DFT results

When subsurface interstitial N under the Ni/Si-terminated NiSi(010) surface (axes b < a < c, 1.7 N atoms/nm², most stable site up to 2.15 Å deep) is calculated with rev-vdW-DF2 (remark: a host atom moved far off its site; metastable, as a structure with a displaced host atom lies lower), the largest atomic displacement in the host lattice is 1.48 Å and the elastic strain energy stored in the host lattice is 2.19 eV.